YRhIn5 in P4/mmm / r2SCAN / Vzz(Y) -0.91 ×10²¹ V/m² / asymmetry parameter η of the Y EFG tensor 0.00 / Vzz(Rh) -0.01 ×10²¹ V/m²